crystal	space group	case	method	result
Bi2Sb4Se4Te5	P1	neutral point defect Vac_Sb (site 2 of 4), 30-atom supercell	LDA	calculated widest gap near the Fermi level 0.234 eV; calculated gap between filled and empty levels 0.000 eV
CuBSSe	Cc	(010) surface, 14.4 Å film	HSE06	calculated smallest direct gap 2.421 eV